amorphous InGaZnO4, Zn atom (bonded to 5 O; 3.15 Å from the defect) at an O vacancy (charge 0; the missing O was bonded to 2 Ga and 1 Zn; nearest metals Ga at 1.6 Å, Zn at 1.6 Å, Ga at 1.7 Å, Zn at 3.1 Å and In at 3.3 Å) by HSE06 on r²SCAN geometries (remark: such values missed their lab check; a learned potential made the glass) -> zinc-67 quadrupolar coupling C_Q 18.9 MHz